We ran r²SCAN on rhombohedral PtPdH6 (space group R-3, No. 148) ((10-10) biaxial strain, ε = -1.6%) (remark: without LO-TO splitting) and found that its highest phonon wavenumber at q = 0 (without LO–TO splitting) is 2069 cm^-1.

We ran r²SCAN on tetragonal PtRh2LuB (space group P4/mmm, No. 123) (remark: without LO-TO splitting) and found that its highest phonon wavenumber at q = 0 (without LO–TO splitting) is 597 cm^-1.

We ran PET-OMat-S (machine-learned potential) on L12 CoNi3 (space group Pm-3m, No. 221) ((001) biaxial strain, ε = +1.6%) (remark: without LO-TO splitting) and found that its highest phonon wavenumber at q = 0 (without LO–TO splitting) is 272 cm^-1.

We ran SevenNet-l3i5 (machine-learned potential) on trigonal Cd2OS (space group P3m1, No. 156) (remark: without LO-TO splitting) and found that its highest phonon wavenumber at q = 0 (without LO–TO splitting) is 372 cm^-1.

We ran r²SCAN on elpasolite InNaRb2F6 (remark: without LO-TO splitting) and found that its highest phonon wavenumber at q = 0 (without LO–TO splitting) is 514 cm^-1.

When WMo2Cr (space group F-43m) (-2.25% biaxial strain in the (001) plane) is calculated with LDA (remark: without LO-TO splitting), the highest phonon wavenumber at q = 0 (without LO–TO splitting) is 283 cm^-1.

We ran GGA-PBEsol on rhombohedral SnRh2Ba (space group R-3m, No. 166) (+1.5% [0001] uniaxial strain, lateral dimensions fixed) (remark: without LO-TO splitting) and found that its highest phonon wavenumber at q = 0 (without LO–TO splitting) is 218 cm^-1.

When CaAlSi (space group P4/nmm) is calculated with GGA-PBEsol (remark: without LO-TO splitting), the highest phonon wavenumber at q = 0 (without LO–TO splitting) is 336 cm^-1.